Within r2SCANh, Mn3Ti2SnO12 [Cmm2] is found to have a net magnetic moment of 0.17 μB/atom.
Within DFT (PBEsol), Ag2CuZn3 [P4/mmm] is found to have a formation energy of -0.08 eV/atom.